Simulation summary

According to r2SCAN molecular dynamics, the recoil ejection of SiF from the surface of Si(111), with one Cl on each top Si atom, then modified (Cl replaced by F: 2.6 per nm²) (kick along the outward normal to the group SiF as a whole, which has 3 Si-Si bonds to the surface and whose Si lies 2.06 Å below the highest atom, 1.15 nm² cell at 0 K, one trajectory after a recoil of 7.731 eV) has a spin magnetic moment within the atom-centered spheres of the SiF at 9.38 fs into the trajectory of 0.00 μ_B, a spin magnetic moment within the atom-centered spheres of the SiF at 19.9 fs into the trajectory of 0.00 μ_B, a spin magnetic moment within the atom-centered spheres of the SiF at 33.34 fs into the trajectory of 0.20 μ_B, a spin magnetic moment within the atom-centered spheres of the SiF at 49.5 fs into the trajectory of 0.08 μ_B, a spin magnetic moment within the atom-centered spheres of the SiF at 67.37 fs into the trajectory of 0.09 μ_B and a spin magnetic moment within the atom-centered spheres of the SiF at 86.85 fs into the trajectory of 0.10 μ_B. According to DD-PBE0 on HSE06 geometries, the Sc$_\text{Hf}$–N$_\text{O}$ complex in ordered Hf$_{0.5}$Zr$_{0.5}$O$_{2}$ (Pc) (polar orthorhombic phase, Hf and Zr in alternate (001) planes, charge +3, spin 1/2, on the O site with 2 Hf and 1 Zr at a mean 2.11 Å, about C1 symmetry, nucleus: Hf with 6 O at 2.05 to 2.23 Å and 1 N at 2.30 Å, 2.3 Å from the atom with the most spin) (remark: the isotropic part lacks core polarization) has an isotropic hyperfine coupling constant of ¹⁷⁷Hf of -8.08 MHz and a ¹⁷⁷Hf anisotropic hyperfine parameter b (A∥ = a + 2b) of 0.80 MHz. According to HSE06 on r2SCAN+rVV10 geometries, wurtzite-structure AlN containing 16.7 at.% zinc and 16.7 at.% zirconium relative to total cations ((0001) film at 0% biaxial strain, one quasi-random Al32Zn8Zr8N48 cell, uniform polarization reversal through the layered hexagonal structure) has a calculated electronic band gap (at the transition state) of 1.90 eV. At the r2SCAN+rVV10 level, a neutral As atom on N's site in H-covered AlN(0001)-2×2 with N adatoms (1.00 nm² cell) (remark: includes a rearrangement of the surface; its k-points omit Γ, so the gap may be too wide) shows a highest occupied level of the slab (with As in an adatom's place, relative to vacuum) of -5.79 eV, a lowest unoccupied level of the slab (with As in an adatom's place, relative to vacuum) of -2.27 eV, a slab HOMO w.r.t. the vacuum level, As in the second atomic plane of -5.99 eV and a slab LUMO energy with As in the second atomic layer, vacuum-referenced of -1.85 eV. At the r2SCAN+rVV10 level, the reaction Se-Se + HCl → Se-Cl + H-Se of one molecule with one Se-Se bond in GeSe$_{2}$ in the amorphous state (lowest found in a search over such bonds) (remark: this method missed its lab check on reaction energies; a learned potential made the glass; the attacked bond doesn't fully break) shows a ΔE$_{rxn}$ (vs. free molecule + empty glass, negative = favourable) of 0.16 eV. According to r2SCAN on r2SCAN+rVV10 geometries, a freestanding (111) film of cubic-phase CeO$_{2}$ (fluorite, space group Fm-3m) with a thickness of 6 cation layers (1×2 cell, bare, doped with 1 Hf for Ce per 102 Å² cell, dopants in the outermost cation layer) (remark: the same calculation in r2SCAN+rVV10 missed its lab check) has a segregation energy from the film's middle (negative if favorable) of 0.149 eV per Hf. At the r²SCAN level, AlInSe$_{3}$ monolayer, α-In$_{2}$Se$_{3}$ structure, selenium-aluminum-selenium-indium-selenium from the bottom (the polar form is the one with its fourfold metal below, in a form that is polar, but stacked as AbBaC, on the polar form's lattice) (remark: not checked against measurements) shows an energy relative to the polar phase of -3.71 meV per 5-atom cell. At the RPBE on r2SCAN geometries level, Ga$_\text{Si}$ in cubic Mo$_{3}$Si (trimolybdenum silicide) (Pm$\bar{3}$n) (rich limits set by the pure elements or spontaneous vacancies, ignoring other compounds) (remark: not checked against measurements) shows a solution energy of Ga under Mo-rich conditions, relative to bulk Ga of -0.63 eV and a solution energy of Ga under Si-rich conditions, relative to bulk Ga of 0.60 eV. At the r²SCAN level, an O atom (bonded to 2 Ga and 1 Zn; 3.40 Å from the defect) at an O vacancy (charge 0; the missing O was bonded to 1 In and 2 Zn; nearest metals Zn at 1.8 Å, In at 1.8 Å, Zn at 1.8 Å, In at 3.4 Å and In at 3.4 Å) in amorphous InGaZnO_x (In/Ga/Zn molar ratio 1/3/2) (remark: not checked against measurements; a learned potential made the glass; with the core hole its sign may differ) shows an O 1s binding energy shift without final-state effects, relative to the O average in the defect-free film of 0.02 eV and an O 1s binding energy shift without final-state effects, relative to the same atom in the absence of the defect of 0.04 eV. According to RPBE on rescaled r2SCAN geometries, an excess oxygen atom in a-Ta$_{39}$Al$_{14}$N$_{47}$ (in one cell, at the highest saddle of the easiest endless path, with nearby atoms Ta 2.01, Ta 2.04, Al 2.19 Å away, without zero-point energy) (remark: not checked against measurements; an unconverged hop may be higher; for H in metallic glasses such barriers are mostly above the measured ones; a learned potential made the glass) has an activation energy of permeability (per atom, from triplet-state O$_{2}$ gas) of -1.85 eV. According to HSE06 on r2SCAN+rVV10 geometries, a parallel bilayer of CdI2-type ZnI2 in AbC BcA stacking (sites lettered from the bottom, anions in capitals) (remark: not checked against measurements) has a calculated electronic band gap of 2.78 eV. At the r2SCAN+rVV10 level, a short-circuited TiN(111)/Al$_{0.67}$Sc$_{0.33}$N(0001)/TiN(111) capacitor with a wurtzite film and Ti-terminated electrodes (8 cation planes thick, ordered alloy with zigzag chains of the rarer cation, rock-salt TiN strained to fit the film, abrupt single-domain model, with 1 N removed and 1 O added for each outermost cation at its top interface, polarized away from the top interface) (remark: not checked against measurements; the electrode is strained by up to 5.6%) shows a normalized out-of-plane polarization P/P$_{bulk}$ in the middle of the film of 104 %.